Calculated properties

r2SCAN run on Ti2CoRh2CuAl2 (P-4m2) finished: elastic constant (C11) = 311 GPa, elastic constant (C12) = 93.1 GPa, elastic constant (C13) = 148 GPa, elastic constant (C33) = 251 GPa, elastic constant (C44) = 111 GPa, elastic constant (C66) = 54.1 GPa